First-principles data

Calculations on the aqueous cleavage of the Si-O bond of SiF-O at a corner of the cage Si4O6, whose other corners bear H (a cluster model of SiO2) by HF2⁻ (3 additional explicit H₂O, etchant at 1 mol L⁻¹, associative reaction path) with PBE0-D3(BJ)/SMD//B3LYP-D4 (remark: this method missed its lab check) yield a Gibbs energy barrier at 25 °C (largest rise from the reactants or any minimum reached first) of 37.7 kJ/mol and a log10 of the Eyring rate per bond in s⁻¹ (25 °C, 1 mol/L of etchant) of 6.2.
With ωB97M-V/SMD//B3LYP-D4, we obtain for the aqueous cleavage of the Si-O bond of Si(OH)3-OGa(OH)2(H2O) (a cluster model of a silicate of Ga) by water (3 further explicit waters, in pure water, associative path) (remark: this method missed its lab check; the metal has fewer neighbors than in many solids, so may react far more easily than its film; the metal may hold too few waters; forms with a further bridge, which can be much lower, were left out) a gas-phase electronic part of the Gibbs energy barrier at 25 °C of 64.5 kJ/mol, a continuum solvation part of the Gibbs energy barrier at 25 °C of 20.0 kJ/mol, a zero-point part of the Gibbs energy barrier at 25 °C of -8.0 kJ/mol, a thermal enthalpy part of the Gibbs energy barrier at 25 °C of -1.5 kJ/mol and an entropic (-TΔS) part of the Gibbs energy barrier at 25 °C of 2.6 kJ/mol.
With r²SCAN, we obtain for a substitutional Cu impurity at the Ti site ($\mathrm{Cu_{Ti}}$) in RuTi in Pm-3m (remark: not checked against measurements; may not be converged with the cell's size) a solution energy (against bulk Cu and bulk Ti) of 2.01 eV.
With r²SCAN+rVV10, we obtain for the reaction Mg(C5H5)2(g) + NH2* → NH(MgC5H5)* + C5H6(g) (exchange with a surface group; the two bonds swap partners) at a surface Ga atom on H-passivated Al$_{0.25}$Ga$_{0.75}$N(0001), except at the reaction site (θ_H = 0.75 ML, neighbouring Ga site occupied by H, cell area 1.04 nm²) (remark: not checked against measurements; a higher saddle may lie on the way; one random arrangement of the alloy; the saddle covers only a later part of the step; the surface rearranged as it relaxed) an activation barrier (from the start of the path) of 2.08 eV, a transition-state energy (relative to the separated reactants) of 0.30 eV and a reverse barrier (from the adsorbed products) of 0.60 eV.